Calculated properties

| Compound | Symmetry | System | Method | Remark | Result |
|---|---|---|---|---|---|
| Ba2NbF8 | Cm | (1 3 0) facet, outermost layer F, subsurface F, from the bulk band edges | r2SCAN meta-GGA | - | EA 3.72 eV |
| ThSi2-type YSi2 | I41/amd | dilute B solute on Si's site | r2SCAN meta-GGA | with a chemical potential of 0.0 eV for the replaced atom | heat of solution with respect to the pure elemental solute 0.09 eV |
| yttrium pentaphosphide | P2_1/m | (1 0 0) facet, outermost layer half a layer of Y, subsurface 3 P | r2SCAN meta-GGA | - | outward displacement of the outermost Y atoms relative to the slab centre -1.48 Å |
| epsilon-tricopper antimonide | - | (0 0 1) facet, outermost layer Sb, subsurface Cu | r2SCAN meta-GGA | - | outward displacement of the outermost Sb atoms relative to the slab centre 0.01 Å |
| C5H4MnN2O5 | P2_1 | - | r2SCAN+rVV10 | - | interlayer distance in the bulk crystal 6.23 Å; d_min (interlayer, atom to atom) 1.66 Å |
| cubic K2Sn2O3 | - | (1 1 0) facet, outermost layer half a layer of O, subsurface O and K2Sn2, from the bulk band edges | r2SCAN meta-GGA | - | VBM depth below vacuum 3.73 eV |
| BaSb2Se4 | P2_1/c | F on the Se site, site 4e at 0.23 0.16 0.57 | HSE06 hybrid DFT | - | (+1/-1) CTL above the VBM 0.93 eV; (+1/-1) CTL below the CBM 0.71 eV |
| RbCu2VS4 | Ama2 | Mg on the Cu site, site 4a at 0 0 0.26 | DD-RSH-CAM | - | (+1/0) CTL above the VBM 0.61 eV; (+1/0) CTL below the CBM 2.45 eV |
| La3Y13O24 | C2 | (2 1 -1) facet, outermost layer 2 O, subsurface O, from the bulk band edges | r2SCAN meta-GGA | - | VBM depth below vacuum 5.79 eV |
| SnTa2O6 | C2/c | (100) surface, ending in half a plane of Sn over O, from the bulk band edges | HSE06 hybrid DFT | - | VBM depth below vacuum 5.52 eV |
| rutile germanium dioxide | - | (2 1 0) facet, outermost layer O, subsurface Ge, from the bulk band edges | HSE06 hybrid DFT | - | VBM depth below vacuum 9.12 eV |
| LiSr4Si4N8F | P4nc | (1 0 0) facet, outermost layer SrSi, subsurface N | r2SCAN meta-GGA | - | surface energy 2.84 J/m2 |
| alpha-alumina | R-3c | Mg on the Al site paired with N on the O site | HSE06 hybrid DFT | - | association energy for Mg_Al× + N_O••• → (Mg_Al–N_O)••• (positive if bound) 2.05 eV; association energy for Mg_Al′ + N_O••• → (Mg_Al–N_O)•• (positive if bound) 1.73 eV; association energy for Mg_Al′ + N_O•• → (Mg_Al–N_O)• (positive if bound) 1.18 eV; association energy for Mg_Al′ + N_O• → (Mg_Al–N_O)× (positive if bound) 0.68 eV; association energy for Mg_Al′ + N_O× → (Mg_Al–N_O)′ (positive if bound) 0.02 eV |
| Ti4SiC2 | Cmcm | (0 0 1) facet, outermost layer TiSi, subsurface Ti and, on the other side, outermost layer Ti, subsurface C | r2SCAN meta-GGA | - | average surface formation energy 2.31 J/m2; average of the principal surface stresses (mean of both faces, tension positive) 2.3 N/m |
| In4As3P | Pmm2 | (0 0 1) facet, outermost layer half a layer of In, subsurface AsP, from the bulk band edges | r2SCAN+rVV10 | - | VBM depth below vacuum 4.81 eV |
| hexagonal gallium telluride | - | As on the Te site | HSE06 hybrid DFT | - | (0/-1) CTL above the VBM 0.04 eV; (0/-1) CTL below the CBM 0.86 eV |